Calculated properties

| formula | symmetry | case | method | remark | result |
|---|---|---|---|---|---|
| IGZO | P2/m | complex of a W-for-In substitution and Zn on the Ga site, Ga and Zn ordered in rows, charge 0, spin 1, on the In site with 6 O at a mean 2.19 Å, about Cs symmetry, nucleus: Zn with 4 O at 1.93 to 2.05 Å, 3.56 Å from the atom with the most spin, mean of 2 alike | r2SCAN on HSE06 geometries | sensitive to the k-mesh; the isotropic part lacks core polarization | ⁶⁷Zn Fermi contact parameter a 3.01 MHz; axial hyperfine parameter b(⁶⁷Zn) (where A∥ = a + 2b) 0.17 MHz |
| decomposition of adsorbed (CH3)2NNH2 to adsorbed N(CH3)2 and adsorbed NH2 on Mo(110) with 5.3 preadsorbed I atoms per nm² | - | 1.12 nm² cell | harmonic transition-state theory on r2SCAN+rVV10//rev-vdW-DF2 | the same calculation in rev-vdW-DF2 missed its lab check on clean surfaces' barriers; the barrier may be too high, as the path starts above the reactants' lowest state; the layer rearranges into a higher form than its reference, and a lower one may exist; may be too fast, as any rise to the separated fragments isn't counted | log10 of the rate constant of the forward reaction in s⁻¹ at 200 °C 3.3; log10 of the rate constant of the forward reaction in s⁻¹ at 300 °C 4.9; log10 of the rate constant of the forward reaction in s⁻¹ at 400 °C 6.0 |
| Sr-Ge co-doped wurtzite GaN with 12.5% Sr and 12.5% Ge on the cation sites | - | no applied stress, one quasirandom Ga$_{36}$Sr$_{6}$Ge$_{6}$N$_{48}$ supercell, lowest-energy route found for polarity inversion of 48 f.u., path unconstrained | r2SCAN+rVV10 | not checked against measurements | polarization reversal barrier 93.6 meV per formula unit |
| c-boron nitride | - | complex of a S-for-N substitution and a missing N atom, charge +1, spin 1/2, about Cs symmetry, nucleus: N with 4 B at 1.54 to 1.56 Å, 3.15 Å from the atom with the most spin, mean of 2 alike | hybrid DFT (HSE06) | a lower, rearranged state exists | net p-electron spin within the atom's projector augmented-wave sphere 0.012 electrons |
| ditantalum nitride | P$\bar{3}$1m | Fe in an interstitial position | DFT (r2SCAN) | - | q$_{Bader}$(Fe) -1.14 e; Fe site moment, m(Fe) 0 Bohr magnetons; relaxation volume 11.2 Å^3; minimum Fe-Ta distance 2.29 Å; minimum Fe-N distance 2.56 Å |
| clean TiO$_{2}$-terminated tetragonal SrTiO$_{3}$(001) surface after substitution of 2.5 O nm⁻² by 2 Cl each | - | reaction O(surface) + Cl2(g) → 2 Cl(surface) + 1/2 O2(g), surface area of 1.21 nm² per cell | rev-vdW-DF2//r2SCAN+rVV10 | not checked against measurements | average reaction energy from zero to this coverage -1.01 eV |
| tantalum nitride | P$\bar{6}$m2 | (10$\bar{1}$0) cleavage through a layer of substitutional P on N sites, WC-type structure, 2.95 P per nm² or 1 per 4 primitive surface cells, neutral cell, cleaved between planes 1.70 Å apart, N-terminated on one side and Ta-terminated on the other | RPBE on rescaled r2SCAN geometries | not checked against measurements; may be of another magnetic state; the guest affects this cut only indirectly | change in unrelaxed cleavage energy per P atom with respect to the pristine crystal -0.88 eV; σ$_{max}$ of the rigid traction–separation curve (estimated at the r²SCAN peak position) 52.2 GPa; relative change in peak traction compared with the pure crystal, estimated at the r2SCAN peak opening -5.6 % |
| monoclinic gallium oxide | - | complex of a Be-for-Ga substitution and a Li-for-Ga substitution, charge 0, spin 1/2, on the Ga site with 4 O at a mean 1.84 Å and the Ga site with 4 O at a mean 1.84 Å, about C1 symmetry, nucleus: Ga with 6 O at 1.94 to 2.08 Å, 1.96 Å from the atom with the most spin | hybrid DFT (HSE06) | the isotropic part lacks core polarization | principal value of A(⁶⁹Ga) closest to zero -58.8 MHz; ⁶⁹Ga principal hyperfine coupling constant (second largest in magnitude) -60.0 MHz; ⁶⁹Ga A-tensor eigenvalue of largest magnitude -60.7 MHz |
| hafnium oxide | Pca2$_{1}$ | polar orthorhombic, axes b < c < a, uniaxial tension along [010], other stresses relaxed | DFT (r2SCAN) | - | minimum phonon frequency over q-points commensurate with a small supercell at a tensile strain of 15% (excluding acoustic modes at Γ, imaginary given as negative) 0.65 THz |
| vanadium carbide | Fm$\bar{3}$m | O in an interstitial position, O_C plus the kicked-out C atom, p_O$_{2}$ = 1 bar, competing compounds not considered | DFT (r2SCAN) | not checked against measurements; run without spin, though r2SCAN would give the crystal moments | common logarithm of the equilibrium O-to-host atom ratio in solid solution at 100 °C -7.0; common logarithm of the equilibrium O-to-host atom ratio in solid solution at 400 °C -5.6; common logarithm of the equilibrium O-to-host atom ratio in solid solution at 800 °C -4.8 |
| cadmium telluride | - | Y-for-Cd substitution, most stable geometry for each charge state | DD-r2SCAN | not checked against measurements | relaxation volume for q = +1, E$_{F}$ at the VBM 19.6 Å^3; V$_{rel}$ (q = +1, E$_{F}$ = CBM) 33.0 Å^3; ∂E^f/∂ε$_{biax}$, (001) plane, tensile ε > 0, q = +1, E$_{F}$ = VBM -34 meV/%; strain derivative of the defect formation energy under uniaxial tension along [110], charge state +1, Fermi level at the VBM -17 meV/% |
| In adatom on bare AlN(10$\bar{1}$0) | - | - | transition-state theory on r2SCAN+rVV10 | this method missed its lab check on barriers | adatom hop rate per path along the second-easiest diffusion direction at 25 °C 0.0011 s⁻¹; adatom hop rate per path along the second-easiest diffusion direction at 100 °C 1.2 s⁻¹; adatom hop rate per path along the second-easiest diffusion direction at 250 °C 3800 s⁻¹; adatom hop rate per path along the second-easiest diffusion direction at 400 °C 330000 s⁻¹ |